Calculated properties

interstitial H near the interface of amorphous Al2O3 on amorphous In3GaZn2O8, 3.2 Å into the amorphous Al2O3 from interface 1, bonded to 1 O at charge +1, bonded to 2 Al + 1 Zn at charge -1 by TASK (remark: one site in one model; one charge is only metastable; the same calculation in HSE06 missed its lab check) -> trap energy ET − EV for the +1/0 transition, with respect to the a-In₃GaZn₂O₈ valence band 4.86 eV